First-principles data

## CsZnP (P6̄m2), -0.8% uniaxial strain along [1-100]
vdW-DF2 results
mean electron effective mass: 0.08 electron masses

## Pt₂AgNiSi₄ (Pm), +3% biaxial strain in the (001) plane
PBEsol results
density of states within about 0.2 eV of the Fermi level: 0.321 states/eV per atom
energy relative to the unstrained cell: 15.31 meV/atom
mean in-plane stress, positive in tension: 5.381 GPa

## Mg2Zn5Se2Te5 (R3m)
r2SCAN results
hole mass (harmonic mean over directions): 0.324 m_e

## PtAgRu₆ (P2/m)
PBEsol results
mean distance from the Pt site to its 12 nearest neighbours: 2.738 Å